Calculated properties

crystal & space group & functional & lightness in the CIE L*a*b* color space & CIELAB a* & color parameter b* & chroma in the CIE L*a*b* colour space \\
\hline
Mg2Ag6Ga & P42/mnm & r2SCAN meta-GGA & 87 & 2 & 2 & 3 \\
intermetallic ScAg$_{2}$Zn$_{10}$ & #69 & r2SCAN meta-GGA & 81 & 2 & -4 & 5 \\